Simulation summary

Compound & Symmetry & System & Theory & Remark & Result \\
\hline
isolated Pb atom on a suspended pristine GaSe monolayer & - & - & RPBE on r2SCAN+rVV10 geometries & the same calculation in r2SCAN+rVV10 missed its lab check & binding energy (at its deepest site, against the free atom, positive if bound) 0.37 eV \\
aqueous cleavage of the Si-N bond of SiF2-NH in the ring SiF2NH(SiH2NH)2 (a cluster model of silicon nitride) by F⁻ & - & 3 extra explicit H2O, [etchant] = 1 M, associative pathway & PBE0-D3(BJ)/SMD//B3LYP-D4 & this method missed its lab check & Gibbs energy of the third intermediate relative to the separated reactants (adduct, 25 °C) 11.9 kJ/mol; Gibbs energy of the fourth transition state relative to the separated reactants (Si-N breaks, 25 °C) 15.9 kJ/mol; Gibbs energy of the product complex relative to the separated reactants (25 °C) -34.6 kJ/mol \\
aqueous conversion of [Co(C2O4)(OH)(H2O)3]⁻ (octahedral, quartet, ligand bound by 2 carboxyl O) to [Co(C2O4)(OH)(H2O)]⁻ (tetrahedral, quartet, ligand bound by 2 carboxyl O) & - & balanced by liquid water; ligand, in any protonation state: oxalate & LC-ωPBE-D3(BJ)/SMD//B3LYP-D4 with no outer waters & not checked against measurements & standard Gibbs energy change at 25 °C -3.1 kJ/mol \\
hexagonal SiC (4H, P6₃mc) containing 7.6×10²⁰ As atoms/cm³ in place of 1.56% of the Si atoms & - & periodic supercell, dopant charge state q = 0, k site next to 4 C, undoped r2SCAN cell parameters, site point group 3m, SOC not included & TASK on r2SCAN geometries & not checked against measurements; another form is close in energy, and other methods may prefer it & shift on doping of the lowest level into which the conduction band edge splits -0.113 eV; spectral weight of the lowest level into which the conduction band edge splits 27 %; shift on doping of the second-lowest level into which the conduction band edge splits -0.049 eV; spectral weight of the second-lowest level into which the conduction band edge splits 65 % \\
3C-SiC & F-43m & Mn on C's site, in the growth that favours it most, with chemical potentials relative to the elements of -0.66 eV for Mn and -0.46 eV for C & r2SCAN with HSE06 band edges & an unsure finite-size correction; not checked against measurements & formation energy with Fermi level at valence band top (charge +3) 2.94 eV \\
the second intermediate in the aqueous cleavage of the Zr-O bond of Zr(OH)2F-OZr(OH)3 (a cluster model of ZrO2) by H2O2 (keeping its O-O bond) & - & 3 further explicit waters, etchant at 1 mol/L, a path on which the metal first binds the new group; at this point: with the bond whole and a new group other than water on the metal & B3LYP-D4/C-PCM & - & Zr-O distance (bond to the leaving group) 2.175 Å \\
fcc Au$_{0.917}$Pd$_{0.083}$ with random site occupancy & - & - & r2SCAN meta-GGA & - & lattice constant a 4.105 Å; mean Au-Au bond length 2.907 Å; mean Au-Pd bond length 2.879 Å; mean Pd-Pd bond length 2.915 Å \\
clean (110) facet of W & - & reaction Mo(NMe2)4 → C8H23MoN4* + H* (by C-H scission; Mo(NMe2)4 = tetrakis(dimethylamido)molybdenum) at a full inhibitor layer of (dimethylamino)trimethylsilane (bound by SiMe3(NMe2) → SiC5H14N* + ½ H2; 2.0 per nm²), cell footprint 1.48 nm² & r2SCAN+rVV10 & an unconfirmed saddle & reacting C-H distance at the transition state 1.61 Å; reacting H-W distance at the transition state 1.90 Å; reacting C-W distance at the transition state 2.74 Å \\
(0001) face of ruthenium with 25% of its hcp hollows filled by oxygen in a 2×2 superstructure & - & Cl atom (bonded to Si, and to Ru of the surface) of intact adsorbed SiMe3Cl, surface concentration Γ = 0.99 nm⁻² & r2SCAN ΔSCF on r2SCAN+rVV10 geometries & not checked against measurements; at best metastable, as a reacted form is lower & core-level Cl 2p3/2 binding-energy shift (relative to Cl bonded to Si in gaseous SiMe3Cl, after adding the adsorbate-free surface's work function) -0.52 eV; initial-state part of the Cl 2p3/2 shift (relative to Cl bonded to Si in gaseous SiMe3Cl, after adding the adsorbate-free surface's work function) 1.90 eV; final-state (screening) part of the Cl 2p3/2 shift (relative to Cl bonded to Si in gaseous SiMe3Cl, after adding the adsorbate-free surface's work function) -2.42 eV \\
SrHfO$_3$ with the perovskite structure & - & Pnma, cell relaxed at zero pressure, pseudocubic frame with a ≤ b ≤ c & GGA-PBEsol & not checked against measurements & mean bond angle at the anions that join octahedra 156.4 degrees; largest deviation of a cell angle from 90° 0.4 degrees \\
zircon-type hafnium orthosilicate & - & $\mathrm{K_{i}}$ defect, chemical potentials referenced to the elemental phases & HSE06 hybrid DFT & a lower state may be missing; not checked against measurements & formation energy with Fermi level in mid gap 5.50 eV; most stable charge with Fermi level in mid gap 1 e; formation energy with Fermi level at valence band top (charge +1) 1.89 eV \\
polar orthorhombic ZrO$_2$ (space group 29) with a cation-site Ti fraction of 12.5% & - & (001) thin film under -2% biaxial strain, one quasirandom Zr$_{28}$Ti$_4$O$_{64}$ supercell & DFT-LDA & not checked against measurements & lattice constant a 5.082 Å; lattice constant b 4.872 Å; lattice constant c 5.068 Å \\